Simulation summary

LDA predicts that barium ruthenium oxide (Ba₄Ru₃O₁₀) in No. 64 has a theoretical band gap of 0.00 eV. r²SCAN0 predicts that spinel-type K₂Zn(CN)₄ has a theoretical band gap of 8.93 eV. HSE06 predicts that NaLuS2 in R-3m (on the r2SCAN structure) has a theoretical band gap of 3.28 eV. optB86b-vdW gives crednerite CuMnO₂ a theoretical band gap of 0.50 eV.